DFT results

With HSE12s, we obtain for a Cu-for-Au substitution (CuAu) in SnAu<sub>2</sub>Ba (R-3m) (1 in 16) a density of states within about 0.4 eV of the Fermi level of 0.330 states/eV per atom.

With PBEsol, we obtain for a Si-for-Sb substitution (SiSb) in anti-Th3P4-type Y<sub>4</sub>Sb<sub>3</sub> (1 in 12) a density of states within about 0.4 eV of the Fermi level of 0.853 states/eV per atom.

With WC, we obtain for Rh<sub>4</sub>ScMg (F-43m) a density of states within about 0.4 eV of the Fermi level of 0.862 states/eV per atom.

Calculations on In<sub>6</sub>Ir (P4/mmm) with rev-vdW-DF2 yield a density of states within about 0.4 eV of the Fermi level of 0.478 states/eV per atom.

With HSE06, we obtain for a neutral vacancy on the Ti sublattice (VTi) (next to 3 Ni, 7 Si and 2 Ti) in Ni<sub>3</sub>Ti<sub>3</sub>HfSi<sub>5</sub> (Pm) (24-atom cell) a density of states within about 0.4 eV of the Fermi level of 0.456 states/eV per atom.

Calculations on Cu<sub>3</sub>La<sub>4</sub>S<sub>4</sub>O<sub>4</sub> (Fmm2) with vdW-DF-cx+U yield a density of states within about 0.4 eV of the Fermi level of 0.387 states/eV per atom.

With PBEsol, we obtain for a S-for-N substitution (SN) in hexagonal Ni<sub>3</sub>N (16.7% S) a density of states within about 0.4 eV of the Fermi level of 0.655 states/eV per atom.

Calculations on Cu<sub>2</sub>Rh<sub>3</sub>IrSc<sub>6</sub> (Cm) with LDA yield a density of states within about 0.4 eV of the Fermi level of 0.596 states/eV per atom.

With HSE06, we obtain for a neutral Ti-on-Al antisite defect (TiAl) (site 1 of 7) in Al<sub>11</sub>Ti<sub>5</sub> (P4mm) (32-atom cell) a density of states within about 0.4 eV of the Fermi level of 0.345 states/eV per atom.

With r2SCAN+SOC, we obtain for a neutral vacancy on the Ir sublattice (VIr) (5-fold site) in Ga<sub>4</sub>AgIr<sub>3</sub>La<sub>2</sub> (P-4m2) (30-atom cell) a density of states within about 0.4 eV of the Fermi level of 0.626 states/eV per atom.

With mBEEF, we obtain for a neutral In-on-Ir antisite in IrCuIn4 (Fmmm) (24-atom cell) a density of states within about 0.4 eV of the Fermi level of 0.433 states/eV per atom.

With r2SCAN+SOC, we obtain for a neutral Sn-on-Ag antisite in Pd9Ag2Sn (P4/mmm) (24-atom cell) a density of states within about 0.4 eV of the Fermi level of 0.744 states/eV per atom.

Calculations on a neutral Hf-on-Cu antisite defect (HfCu) in Zn<sub>3</sub>Cu<sub>2</sub>AuHf<sub>3</sub> (P31m) (27-atom cell) with r²SCAN yield a density of states within about 0.4 eV of the Fermi level of 0.609 states/eV per atom.

With r²SCAN, we obtain for a Fe-for-Cr substitution (FeCr) in Al<sub>2</sub>CrZr<sub>3</sub>C<sub>2</sub> (P3m1) (1 in 4) a density of states within about 0.4 eV of the Fermi level of 0.392 states/eV per atom, a spin polarisation near the Fermi level of 4.21 %, a net spin moment of the cell of 7.674 μB and a largest spin moment on one atom of 2.408 μB.

Calculations on Ta3WMo8 (Immm) with BLYP yield a density of states within about 0.4 eV of the Fermi level of 0.525 states/eV per atom.

With AM05, we obtain for a neutral vacancy on the Ni sublattice (VNi) in GaNi<sub>4</sub>Zr (F-43m) (24-atom cell) a density of states within about 0.4 eV of the Fermi level of 0.832 states/eV per atom.

With PBEsol, we obtain for Cd substituting for Sb in Ti2PSb (P63/mmc) (12.5% Cd) a density of states within about 0.4 eV of the Fermi level of 0.546 states/eV per atom.

With BEEF-vdW, we obtain for a S-for-Se substitution (SSe) (site 1 of 2) in ScMgSe<sub>2</sub> (R3m) (1 in 14) a density of states within about 0.4 eV of the Fermi level of 0.528 states/eV per atom.

Calculations on Ir<sub>4</sub>Fe<sub>4</sub>Cr (I4/mmm) with PBEsol (remark: doubtful) yield a density of states within about 0.4 eV of the Fermi level of 1.187 states/eV per atom, a spin polarisation near the Fermi level of -14.33 %, a shear modulus (Hill average) of 148.7 GPa, a Young's modulus (Hill average) of 355.6 GPa, an elastic constant C11 of 397.4 GPa and an elastic constant C12 of 61.06 GPa.

With rSCAN, we obtain for HfZr3Si8 (Cm) a density of states within about 0.4 eV of the Fermi level of 0.269 states/eV per atom.

With HSE06, we obtain for a neutral Pt vacancy (site 2 of 5) in Pt5Cu4 (P1) (36-atom cell) a density of states within about 0.4 eV of the Fermi level of 0.511 states/eV per atom.

Calculations on a neutral vacancy on the Ti sublattice (VTi) (site 2 of 2) in NbTi<sub>4</sub>ZrN<sub>6</sub> (P2/m) (24-atom cell) with r²SCAN yield a density of states within about 0.4 eV of the Fermi level of 0.348 states/eV per atom.

Calculations on a Sn-for-Al substitution (SnAl) (next to 3 Mg and 6 Y) in AlYMg (P31m) (1 in 9) with PBEsol yield a density of states within about 0.4 eV of the Fermi level of 0.452 states/eV per atom.

Calculations on Y18AgPd11Cu6 (P31m) with HSE06 yield a density of states within about 0.4 eV of the Fermi level of 0.549 states/eV per atom.

Calculations on a zirconium substitutional on americium in RbAmCO5 (P63/mmc, No. 194) (with 16.7% zirconium) with EV93 (remark: doubtful) yield a density of states within about 0.4 eV of the Fermi level of 0.379 states/eV per atom and a spin polarisation near the Fermi level of 84.41 %.

Calculations on ZnPd<sub>9</sub>Nb<sub>2</sub> (P4/mmm) with r2SCAN+D3(BJ) (remark: doubtful: the average over energy may be far from the value at the Fermi level itself, and can even change the other way) yield a density of states within about 0.4 eV of the Fermi level of 0.521 states/eV per atom.

With PBEsol, we obtain for neutral H at an interstitial site (H<sub>i</sub>) in PdIrBaO<sub>6</sub> (P312) (27-atom cell) (remark: doubtful: the moment doesn't fit the electron count, so bands are partly filled on this k-mesh) a density of states within about 0.4 eV of the Fermi level of 0.455 states/eV per atom, a spin polarisation near the Fermi level of -8.06 %, a net spin moment of the cell of 6.735 μB and a largest spin moment on one atom of 0.990 μB.

Calculations on neutral N at an interstitial site (N<sub>i</sub>) in Ni<sub>4</sub>Ir<sub>3</sub> (I4/mmm) (35-atom cell) with rev-vdW-DF2 yield a density of states within about 0.4 eV of the Fermi level of 1.397 states/eV per atom.

Calculations on Al<sub>3</sub>NiPt<sub>2</sub>Hf<sub>3</sub> (P-62m) with WC yield a density of states within about 0.4 eV of the Fermi level of 0.379 states/eV per atom.

Calculations on GaZn<sub>2</sub> (I4/mmm) with r²SCAN yield a density of states within about 0.4 eV of the Fermi level of 0.235 states/eV per atom.

With HSE06, we obtain for a Sr-for-Ca substitution (SrCa) in CoFeCaC<sub>2</sub> (I-4m2) (1 in 5) a density of states within about 0.4 eV of the Fermi level of 0.214 states/eV per atom.

Calculations on GaCo<sub>4</sub>Fe<sub>3</sub> (P4/mmm) with r²SCAN yield a density of states within about 0.4 eV of the Fermi level of 0.250 states/eV per atom, a spin polarisation near the Fermi level of 21.20 % and a largest spin moment on one atom of 3.077 μB.